Relaxed structures from a DFT study of a Ga dangling bond (backed by three As) near the interface of Al2O3 on In0.5Ga0.5As(110)

They can include metastable forms and reference structures, such as a clean host or a free molecule. Learned potentials proposed many of the starting structures, and made any amorphous part.

A reaction's end (Al60As54Ga30H4In24O90), relaxed in r2SCAN:
262
Lattice="11.849 0 0 0 12.4576 0 0.4713 -0.3127 30.4117" pbc="T T T"
As 1.65 4.125 0.044
As 1.636 8.252 0.12
As 7.355 8.272 0.169
As 1.61 12.446 0.28
As 7.825 4.146 0.418
Ga 9.093 1.899 0.649
Ga 8.894 6.467 0.663
Ga 8.946 10.037 0.729
Ga 2.692 10.305 0.732
Ga 2.721 2.107 0.773
As 7.736 12.288 0.809
H 3.599 6.103 1.855
H 8.538 12.301 2.094
In 0.253 4.148 2.268
In 0.32 8.212 2.371
In 6.183 4.053 2.501
As 10.456 6.209 2.537
In 6.1 8.33 2.462
In 0.164 12.361 2.476
As 10.505 2.05 2.634
As 4.414 2.116 2.571
As 10.464 10.229 2.642
As 4.363 10.285 2.56
In 5.83 12.409 2.681
As 4.672 6.167 2.935
As 1.691 4.124 4.544
As 7.695 4.094 4.638
Ga 9.058 6.188 4.617
As 1.742 8.225 4.604
As 7.655 8.252 4.591
As 1.735 12.403 4.605
Ga 9.028 2.005 4.655
Ga 3.07 2.062 4.677
Ga 3.08 10.312 4.678
Ga 9.013 10.328 4.655
As 7.6 12.405 4.658
Ga 3.087 6.158 4.829
In 0.147 -0.051 6.691
As 4.446 2.032 6.743
As 10.382 2.008 6.728
In 0.119 4.094 6.654
In 6.079 4.084 6.725
As 10.375 6.172 6.713
In 6.07 8.248 6.696
In 0.116 8.252 6.666
As 4.469 10.323 6.713
As 10.38 10.341 6.708
In 6.052 -0.043 6.772
As 4.482 6.162 6.825
As 1.726 -0.054 8.781
As 7.654 -0.047 8.837
Ga 3.072 2.037 8.819
Ga 9.029 2.02 8.816
As 1.694 4.1 8.77
As 7.663 4.089 8.816
Ga 3.064 6.173 8.832
Ga 9.024 6.171 8.804
As 7.669 8.249 8.777
As 1.703 8.252 8.761
Ga 3.085 10.32 8.762
Ga 9.021 10.337 8.777
As 4.463 6.161 10.849
As 4.482 10.318 10.789
As 10.364 10.333 10.841
In 11.981 -0.051 10.867
In 6.037 -0.035 10.91
As 4.435 2.026 10.9
As 10.37 2.021 10.902
In 6.057 4.085 10.9
In 11.981 4.084 10.887
As 10.383 6.166 10.888
In 6.06 8.232 10.851
In 11.974 8.257 10.861
Ga 8.915 10.353 12.848
As 1.764 -0.09 12.926
Ga 3.112 6.168 12.894
As 1.758 8.253 12.909
Ga 3.161 10.316 12.857
As 7.587 -0.014 13.014
Ga 3.114 2.004 13.014
Ga 8.983 2.027 12.977
As 1.763 4.088 12.953
As 7.61 4.107 13.019
Ga 9 6.168 12.96
As 7.62 8.227 12.953
In 11.856 -0.115 14.864
In 11.944 8.325 14.943
As 10.265 10.29 14.855
As 4.575 10.388 14.869
As 10.453 2.042 14.983
In 12.04 4.095 15.043
As 4.382 6.161 14.996
As 10.434 6.169 14.998
In 6.004 8.213 15.04
In 6.007 4.082 15.137
As 4.452 1.997 15.154
In 6.23 -0.008 15.308
Ga 2.611 6.46 16.693
Ga 3.026 10.323 16.737
As 1.608 -0.085 16.923
Ga 8.915 10.268 16.918
Ga 2.799 2.035 17.017
As 7.924 3.831 16.993
Ga 9.018 6.023 17.01
As 1.385 8.496 17.149
As 7.573 8.063 17.166
Ga 9.598 1.764 17.314
As 1.5 4.264 17.322
As 7.806 -0.019 17.438
H 3.995 10.454 17.982
H 7.168 3.982 18.299
O 3.58 6.633 18.332
O 10.325 9.983 18.277
O 10.816 2.816 18.457
O 3.398 1.441 18.899
O 9.974 5.538 18.858
O 10.465 0.482 19.028
O 4.974 4.055 19.136
Al 11.341 4.433 19.095
Al 10.976 11.338 19.195
Al 2.1 0.135 19.287
Al 3.783 5.273 19.402
Al 3.857 7.836 19.584
Al 7.035 8.43 19.611
O 5.157 9.014 19.573
Al 9.734 9.093 19.713
O 8.041 9.861 19.676
O 0.783 11.175 19.727
O 8.758 7.65 19.876
Al 11.166 1.816 19.965
Al 4.018 2.672 19.993
O 6.26 11.552 20.064
O 2.768 4.071 20.234
O 3.191 11.27 20.247
O 1.103 1.354 20.275
Al 8.997 6.016 20.255
Al 4.847 10.602 20.321
O 5.931 2.285 20.41
Al 6.24 4.002 20.39
O 0.702 5.691 20.408
O 2.291 8.356 20.352
O 7.343 5.375 20.536
O 4.515 6.486 20.528
Al 1.875 10.099 20.533
O 10.941 3.598 20.744
O 11.281 8.535 20.654
Al 6.307 0.661 20.757
O 10.061 10.738 20.753
Al 8.092 11.186 20.757
Al 0.778 7.384 20.892
O 8.039 0.512 21.105
O 6.689 7.934 21.386
Al 1.649 4.6 21.495
Al 5.935 6.306 21.607
O 10.663 1.179 21.689
O 3.543 2.135 21.68
Al 1.852 1.774 21.805
O 5.44 4.483 21.916
O 9.82 5.918 21.877
Al 11.167 9.943 21.966
O 5.235 0.4 22.077
O 1.175 9.958 22.149
O 4.967 10.171 22.096
Al 9.003 1.392 22.232
Al 10.206 4.185 22.251
O 7.751 10.47 22.388
O 1.131 3.189 22.532
Al 6.446 9.242 22.54
O 8.737 3.127 22.607
O 2.615 5.431 22.711
O 0.558 7.07 22.704
O 1.409 0.483 22.963
Al 4.816 1.961 23
Al 10.618 7.14 23.006
Al 11.461 0.409 23.062
O 5.193 6.58 23.175
O 10.406 8.869 23.168
Al 4.748 11.59 23.232
Al 4.313 5.015 23.334
O 11.019 11.23 23.292
O 8.928 0.422 23.714
O 11.121 4.371 23.736
Al 1.953 9.654 23.71
O 2.882 8.172 23.817
O 6.443 1.951 23.892
Al 1.952 6.611 23.908
Al 7.945 11.368 23.945
Al 7.587 3.287 24.11
O 4.266 3.407 24.052
O 3.199 10.881 24.132
O 4.085 0.72 24.162
O 6.124 8.729 24.175
O 6.246 11.669 24.187
Al 0.462 2.982 24.322
O 11.173 1.544 24.377
Al 4.517 7.644 24.398
Al 2.34 0.55 24.491
O 6.926 4.748 24.648
O 10.119 6.708 24.63
Al 10.7 10.023 24.59
O 3.583 6.02 24.901
O 0.682 9.667 24.903
O 2.057 2.223 24.96
O 8.844 10.249 24.952
Al 9.495 1.262 25.234
Al 5.989 0.645 25.277
O 8.812 2.905 25.35
Al 11.226 5.324 25.275
O 0.896 6.392 25.383
Al 3.682 2.78 25.586
O 12.091 3.834 25.881
Al 6.543 8.509 25.894
O 2.048 -0.215 26.043
O 7.71 0.451 25.962
Al 3.322 11.017 25.971
O 7.515 7.012 26.069
O 4.809 8.176 26.122
Al 9.267 7.032 26.163
O 5.014 1.8 26.341
Al 6.845 5.31 26.279
O 4.928 11.469 26.307
O 10.759 10.318 26.36
Al 3.768 5.601 26.625
O 2.982 3.981 26.743
O 10.182 5.641 26.767
O 2.512 9.701 26.815
Al 0.642 9.945 26.759
Al 8.973 10.094 26.784
O 10.07 1.402 26.887
O 7.125 9.816 26.924
O 5.361 5.434 27.063
Al 1.169 6.822 27.128
Al 8.975 3.047 27.153
Al 1.317 3.665 27.299
O 9.443 8.369 27.294
O 2.89 6.954 27.421
O 7.722 4.31 27.48
Al 3.726 8.563 27.517
O 12.134 8.277 27.565
Al 7.918 0.338 27.728
Al 5.751 10.735 27.694
Al 1.752 0.306 27.827
O 0.931 1.949 27.796
O 0.728 5.288 27.949
O 0.486 11.446 27.952
O 9.068 11.46 27.981
Al 4.959 1.212 28.087
O 3.391 0.552 28.241
Al 11.081 1.848 28.242
O 6.278 -0.123 28.303
O 8.023 1.991 28.269
O 10.395 3.499 28.311
Al 10.846 5.205 28.356
O 4.725 9.586 28.482
Al 10.668 8.252 28.627
Al 10.718 11.475 28.787
Al 6.939 3.325 28.852
O 5.416 2.576 29.031
O 10.496 6.603 29.356
O 10.691 0.702 29.505
O 10.575 9.811 29.493
Ga 3.858 5.889 30.212

A reaction's end (Al60As54Ga30H4In24O90), relaxed in HSE06:
262
Lattice="11.849 0 0 0 12.4576 0 0.4713 -0.3127 30.4117" pbc="T T T"
As 1.655 4.136 0.15
As 1.63 8.235 0.192
As 7.363 8.26 0.185
As 1.639 12.447 0.309
As 7.815 4.136 0.431
Ga 3.102 6.197 0.489
Ga 9.074 1.904 0.648
Ga 8.901 6.452 0.662
Ga 8.951 10.022 0.726
Ga 2.734 10.304 0.826
As 7.751 12.277 0.827
Ga 2.767 2.106 0.874
H 8.574 12.288 2.103
In 0.233 4.133 2.359
In 0.283 8.221 2.441
In 6.124 4.168 2.501
In 6.069 8.215 2.472
In 0.178 12.365 2.493
As 10.499 2.035 2.626
As 4.471 2.12 2.628
As 4.45 6.169 2.58
As 10.449 6.2 2.557
As 10.464 10.246 2.639
As 4.42 10.261 2.607
In 5.854 12.401 2.697
Ga 9.013 2.021 4.645
As 1.7 4.12 4.577
As 7.671 4.108 4.617
Ga 9.046 6.188 4.633
As 1.747 8.22 4.62
As 7.641 8.244 4.587
As 1.735 12.4 4.621
Ga 3.073 2.056 4.696
Ga 3.136 6.157 4.659
Ga 3.08 10.309 4.691
Ga 9.006 10.317 4.655
As 7.611 12.403 4.666
In 0.134 -0.049 6.694
As 10.381 2.017 6.714
In 0.123 4.098 6.671
In 6.074 4.097 6.709
As 4.473 6.163 6.728
As 10.383 6.173 6.717
In 0.122 8.248 6.672
In 6.067 8.237 6.69
As 4.479 10.322 6.721
As 10.383 10.334 6.706
In 6.055 -0.044 6.774
As 4.458 2.032 6.754
As 1.717 -0.052 8.781
As 7.653 -0.046 8.837
Ga 3.073 2.035 8.822
Ga 9.026 2.024 8.801
As 1.698 4.102 8.775
As 7.655 4.094 8.799
Ga 3.074 6.176 8.769
Ga 9.022 6.173 8.801
As 7.66 8.249 8.773
As 1.707 8.255 8.758
Ga 3.085 10.326 8.764
Ga 9.018 10.335 8.775
As 4.464 6.168 10.81
In 6.057 8.237 10.847
As 4.485 10.325 10.793
As 10.368 10.334 10.84
In 6.039 -0.031 10.909
In 11.979 -0.05 10.868
As 4.439 2.028 10.902
As 10.377 2.027 10.883
In 6.051 4.092 10.876
In 11.983 4.091 10.885
As 10.388 6.17 10.883
In 11.976 8.26 10.852
Ga 8.916 10.357 12.849
As 1.752 -0.084 12.933
Ga 8.981 2.033 12.949
As 1.764 4.096 12.948
Ga 3.112 6.178 12.866
Ga 8.998 6.174 12.949
As 1.756 8.262 12.899
Ga 3.162 10.327 12.862
As 7.585 -0.01 13.013
Ga 3.112 2.004 13.015
As 7.604 4.112 12.989
As 7.612 8.232 12.951
In 11.852 -0.108 14.88
As 10.46 2.058 14.948
In 11.947 8.328 14.93
As 10.271 10.295 14.86
As 4.584 10.394 14.876
In 12.042 4.11 15.032
As 4.379 6.168 14.979
As 10.434 6.178 14.989
In 6.005 8.218 15.041
In 5.992 4.088 15.087
As 4.453 1.998 15.153
In 6.237 -0.001 15.31
Ga 2.609 6.453 16.695
Ga 3.023 10.303 16.735
As 1.622 -0.092 16.921
Ga 8.932 10.281 16.934
Ga 2.801 2.033 17.025
As 7.891 3.874 16.95
Ga 9.011 6.053 17.001
As 1.374 8.485 17.138
Ga 9.533 1.836 17.239
As 7.571 8.089 17.171
As 1.481 4.253 17.325
As 7.818 0.004 17.44
H 3.975 10.407 18.002
H 7.117 3.992 18.245
O 3.581 6.63 18.335
O 10.328 9.973 18.299
O 10.761 2.787 18.44
O 9.954 5.53 18.849
O 3.392 1.448 18.903
O 10.46 0.448 19.071
O 4.977 4.054 19.147
Al 11.298 4.396 19.061
Al 10.982 11.321 19.222
Al 2.095 0.132 19.29
Al 3.789 5.276 19.41
Al 3.858 7.841 19.578
Al 7.034 8.436 19.622
O 5.159 9.019 19.586
Al 9.733 9.091 19.735
O 8.043 9.863 19.695
O 0.794 11.164 19.734
O 8.755 7.649 19.876
Al 11.149 1.795 19.953
Al 4.015 2.674 20
O 6.263 11.558 20.075
O 2.775 4.076 20.238
O 1.096 1.351 20.271
Al 8.993 6.015 20.253
Al 4.852 10.605 20.336
O 3.197 11.271 20.254
O 5.93 2.29 20.426
Al 6.231 4.007 20.408
O 0.723 5.707 20.432
O 2.296 8.361 20.351
O 7.341 5.372 20.54
O 4.519 6.494 20.523
Al 1.886 10.099 20.542
O 10.93 3.593 20.719
O 11.279 8.524 20.679
Al 6.31 0.665 20.769
O 10.064 10.716 20.776
Al 8.093 11.187 20.774
Al 0.79 7.39 20.911
O 8.038 0.511 21.123
O 6.69 7.938 21.395
Al 1.658 4.612 21.496
Al 5.929 6.314 21.609
O 10.663 1.194 21.7
O 3.537 2.134 21.681
Al 1.844 1.78 21.796
O 5.437 4.497 21.924
O 9.826 5.917 21.87
Al 11.177 9.932 21.982
O 5.231 0.403 22.083
O 4.97 10.178 22.11
Al 9.007 1.398 22.238
Al 10.215 4.184 22.235
O 1.185 9.949 22.157
O 7.748 10.473 22.404
O 1.129 3.197 22.521
O 8.742 3.131 22.61
Al 6.446 9.246 22.551
O 2.616 5.43 22.728
O 0.567 7.077 22.722
O 1.406 0.498 22.966
Al 4.811 1.961 23
Al 10.628 7.14 23.003
Al 11.46 0.413 23.063
O 5.186 6.584 23.177
O 10.42 8.867 23.192
Al 4.75 11.597 23.243
Al 4.313 5.021 23.342
O 11.036 11.231 23.299
O 8.936 0.426 23.717
O 11.127 4.374 23.721
Al 1.957 9.656 23.723
O 2.883 8.175 23.836
O 6.442 1.957 23.891
Al 1.958 6.612 23.921
O 4.269 3.408 24.048
Al 7.948 11.378 23.956
Al 7.592 3.287 24.113
O 3.196 10.891 24.137
O 4.082 0.726 24.164
O 6.127 8.721 24.182
O 6.249 11.679 24.193
Al 0.461 2.985 24.3
O 11.176 1.549 24.374
Al 4.518 7.64 24.406
Al 2.338 0.559 24.489
O 10.119 6.696 24.621
Al 10.713 10.032 24.601
O 6.927 4.74 24.658
O 3.589 6.02 24.913
O 0.69 9.68 24.917
O 2.056 2.232 24.962
O 8.863 10.271 24.958
Al 9.501 1.272 25.229
Al 5.995 0.66 25.272
Al 11.23 5.326 25.261
O 8.814 2.906 25.352
O 0.899 6.389 25.393
Al 3.687 2.781 25.58
O 12.087 3.833 25.857
Al 6.547 8.493 25.899
O 2.047 -0.203 26.043
O 7.711 0.459 25.957
Al 3.317 11.027 25.976
O 7.52 6.999 26.07
O 4.815 8.163 26.124
Al 9.269 7.019 26.152
O 5.009 1.795 26.338
Al 6.845 5.298 26.286
O 4.925 11.46 26.306
O 10.768 10.308 26.376
Al 3.775 5.606 26.643
O 2.987 3.981 26.739
O 10.192 5.637 26.757
O 2.517 9.707 26.823
Al 0.65 9.941 26.77
Al 8.978 10.088 26.782
O 10.08 1.405 26.878
O 7.132 9.806 26.916
O 5.366 5.428 27.07
Al 1.176 6.811 27.139
Al 8.976 3.037 27.154
Al 1.317 3.661 27.252
O 9.446 8.359 27.276
O 2.892 6.959 27.431
O 7.722 4.292 27.483
Al 3.732 8.561 27.511
O 12.146 8.269 27.58
Al 7.916 0.33 27.719
Al 5.754 10.723 27.682
Al 1.755 0.313 27.826
O 0.939 1.969 27.82
O 0.737 5.263 27.946
O 0.495 11.451 27.958
O 9.068 11.457 27.972
Al 4.958 1.197 28.081
O 3.391 0.54 28.243
Al 11.08 1.846 28.237
O 6.28 -0.136 28.292
O 8.038 1.976 28.272
O 10.398 3.496 28.308
Al 10.851 5.198 28.342
O 4.738 9.571 28.472
Al 10.659 8.244 28.612
Al 10.717 11.472 28.775
Al 6.948 3.304 28.854
O 5.43 2.553 29.025
O 10.507 6.595 29.341
O 10.693 0.698 29.494
O 10.577 9.803 29.479
H 4.646 5.894 29.748

A reaction's end (Al60As54Ga30H4In24O90), relaxed in HSE06:
262
Lattice="11.849 0 0 0 12.4576 0 0.4713 -0.3127 30.4117" pbc="T T T"
As 1.653 4.04 0.081
As 7.367 8.257 0.184
As 1.635 8.432 0.205
As 1.586 0.007 0.339
As 7.817 4.131 0.442
Ga 9.091 1.91 0.656
Ga 8.902 6.447 0.663
Ga 8.937 10.03 0.728
H 2.723 7.546 0.814
As 7.754 12.287 0.831
Ga 2.721 2.064 0.898
Ga 2.737 10.449 0.929
H 8.577 12.3 2.106
In 0.294 4.146 2.326
In 6.145 4.175 2.545
As 4.412 6.121 2.503
As 10.474 6.195 2.541
In 6.057 8.139 2.464
In 0.263 8.253 2.481
In 0.152 12.388 2.539
As 4.472 2.113 2.617
As 10.505 2.071 2.641
As 4.45 10.245 2.636
As 10.445 10.263 2.647
In 5.862 12.4 2.71
As 1.72 4.114 4.569
As 7.694 4.098 4.643
Ga 3.189 6.132 4.636
Ga 9.065 6.184 4.628
As 1.776 8.201 4.617
As 7.642 8.231 4.578
As 1.744 12.393 4.637
Ga 3.087 2.047 4.693
Ga 9.027 2.012 4.659
Ga 3.087 10.303 4.705
Ga 8.995 10.308 4.665
As 7.616 12.402 4.678
In 0.14 -0.058 6.707
As 10.394 2.011 6.725
In 0.138 4.092 6.66
In 6.081 4.096 6.722
As 4.479 6.157 6.738
As 10.396 6.167 6.715
In 0.139 8.24 6.666
In 6.078 8.224 6.691
As 4.49 10.312 6.73
As 10.391 10.322 6.705
In 6.059 -0.048 6.783
As 4.466 2.029 6.757
As 1.727 -0.059 8.789
As 7.663 -0.052 8.841
Ga 3.08 2.032 8.823
Ga 9.036 2.019 8.809
As 1.704 4.098 8.773
As 7.666 4.088 8.808
Ga 3.081 6.171 8.776
Ga 9.033 6.168 8.801
As 1.714 8.249 8.76
As 7.67 8.243 8.774
Ga 3.093 10.318 8.77
Ga 9.029 10.328 8.777
As 4.471 6.165 10.816
In 6.065 8.232 10.847
As 4.494 10.321 10.798
As 10.376 10.331 10.843
In 11.987 -0.053 10.874
In 6.046 -0.034 10.911
As 4.446 2.025 10.904
As 10.385 2.022 10.891
In 6.058 4.089 10.882
In 11.991 4.087 10.884
As 10.396 6.166 10.885
In 11.982 8.257 10.854
Ga 8.921 10.355 12.85
As 1.759 -0.087 12.937
As 1.77 4.093 12.949
Ga 3.118 6.176 12.87
As 1.761 8.259 12.901
Ga 3.167 10.324 12.865
As 7.59 -0.012 13.016
Ga 3.118 2.002 13.016
Ga 8.987 2.031 12.955
As 7.61 4.11 12.995
Ga 9.004 6.171 12.951
As 7.619 8.229 12.952
In 11.856 -0.11 14.88
In 11.952 8.327 14.931
As 10.275 10.293 14.861
As 4.59 10.393 14.878
As 10.465 2.056 14.953
In 12.047 4.109 15.032
As 4.384 6.166 14.982
As 10.439 6.177 14.991
In 6.009 8.216 15.04
In 5.996 4.087 15.092
As 4.457 1.998 15.156
In 6.24 -0.002 15.312
Ga 2.611 6.453 16.694
Ga 3.029 10.305 16.736
As 1.624 -0.092 16.922
Ga 8.933 10.28 16.932
Ga 2.802 2.033 17.025
As 7.895 3.872 16.955
Ga 9.015 6.051 17.002
As 1.38 8.487 17.139
Ga 9.539 1.833 17.244
As 7.575 8.088 17.17
As 1.484 4.254 17.325
As 7.821 0.002 17.44
H 3.981 10.418 18.003
H 7.123 3.989 18.251
O 3.58 6.629 18.335
O 10.327 9.973 18.299
O 10.766 2.791 18.444
O 3.389 1.446 18.905
O 9.955 5.53 18.85
O 10.458 0.452 19.072
O 4.971 4.053 19.145
Al 11.302 4.401 19.067
Al 10.979 11.323 19.221
Al 2.091 0.133 19.291
Al 3.783 5.274 19.409
Al 3.854 7.839 19.578
Al 7.032 8.434 19.619
O 5.157 9.016 19.582
Al 9.729 9.091 19.733
O 8.039 9.862 19.694
O 0.789 11.164 19.734
O 8.753 7.648 19.877
Al 11.148 1.798 19.956
Al 4.011 2.674 20
O 6.26 11.559 20.07
O 2.77 4.074 20.238
O 1.093 1.352 20.273
Al 8.99 6.014 20.253
Al 4.848 10.605 20.328
O 3.193 11.27 20.254
O 5.927 2.29 20.422
Al 6.228 4.006 20.403
O 0.715 5.704 20.426
O 2.291 8.359 20.35
O 7.337 5.372 20.539
O 4.514 6.492 20.524
Al 1.882 10.098 20.54
O 10.927 3.594 20.724
O 11.275 8.524 20.678
Al 6.307 0.665 20.766
O 10.06 10.717 20.775
Al 8.089 11.188 20.77
Al 0.784 7.389 20.907
O 8.034 0.512 21.122
O 6.686 7.936 21.392
Al 1.649 4.61 21.494
Al 5.926 6.311 21.606
O 10.659 1.196 21.703
O 3.534 2.134 21.682
Al 1.84 1.781 21.798
O 5.432 4.493 21.919
O 9.821 5.916 21.87
Al 11.173 9.934 21.98
O 5.23 0.404 22.081
O 4.968 10.178 22.103
Al 9.001 1.399 22.239
Al 10.21 4.183 22.239
O 1.181 9.95 22.155
O 7.746 10.474 22.4
O 1.124 3.196 22.523
Al 6.444 9.247 22.545
O 8.736 3.131 22.614
O 2.609 5.43 22.722
O 0.562 7.074 22.718
O 1.4 0.498 22.965
Al 4.809 1.961 23
Al 10.623 7.141 23
Al 11.454 0.416 23.067
O 5.183 6.579 23.174
O 10.417 8.869 23.191
Al 4.748 11.596 23.236
Al 4.306 5.018 23.333
O 11.033 11.232 23.298
O 8.931 0.428 23.718
O 11.122 4.372 23.725
Al 1.952 9.656 23.719
O 2.878 8.174 23.826
O 6.435 1.955 23.895
Al 1.951 6.613 23.916
O 4.264 3.408 24.048
Al 7.944 11.38 23.951
Al 7.584 3.286 24.116
O 3.197 10.886 24.132
O 4.079 0.722 24.161
O 6.123 8.721 24.174
O 6.244 11.676 24.19
Al 0.457 2.985 24.307
O 11.17 1.549 24.381
Al 4.513 7.641 24.394
Al 2.336 0.56 24.484
O 10.114 6.695 24.617
Al 10.71 10.034 24.6
O 6.92 4.739 24.661
O 3.577 6.022 24.904
O 0.687 9.678 24.917
O 2.053 2.23 24.958
O 8.862 10.275 24.953
Al 9.491 1.272 25.233
Al 5.982 0.652 25.277
Al 11.227 5.327 25.263
O 8.806 2.908 25.356
O 0.894 6.397 25.392
Al 3.679 2.784 25.579
O 12.091 3.84 25.862
Al 6.539 8.495 25.891
O 2.044 -0.208 26.034
O 7.701 0.459 25.96
Al 3.317 11.025 25.969
O 7.511 7.001 26.065
Al 9.26 7.018 26.143
O 4.806 8.164 26.111
O 4.993 1.793 26.341
Al 6.836 5.301 26.287
O 4.922 11.47 26.302
O 10.765 10.31 26.376
Al 3.762 5.61 26.629
O 2.98 3.984 26.738
O 10.187 5.642 26.755
O 2.514 9.707 26.818
Al 0.647 9.942 26.77
Al 8.971 10.095 26.774
O 10.058 1.398 26.887
O 7.127 9.81 26.904
O 5.353 5.441 27.065
Al 1.169 6.813 27.138
Al 8.961 3.04 27.159
Al 1.312 3.66 27.27
O 9.437 8.362 27.263
O 2.888 6.96 27.437
O 7.712 4.301 27.487
Al 3.731 8.563 27.501
O 12.146 8.273 27.596
Al 7.914 0.338 27.723
Al 5.754 10.727 27.676
Al 1.749 0.313 27.805
O 0.924 1.952 27.786
O 0.731 5.271 27.95
O 0.498 11.446 27.96
O 9.062 11.455 27.974
Al 4.945 1.194 28.084
Al 11.074 1.845 28.237
O 6.275 -0.133 28.293
O 3.379 0.528 28.252
O 8.018 1.986 28.276
O 10.392 3.497 28.301
Al 10.845 5.2 28.34
O 4.745 9.566 28.455
Al 10.636 8.245 28.601
Al 10.714 11.469 28.773
Al 6.937 3.321 28.866
O 5.416 2.559 29.023
O 10.508 6.601 29.337
O 10.693 0.693 29.492
O 10.58 9.799 29.479
Ga 4.339 5.155 30.363
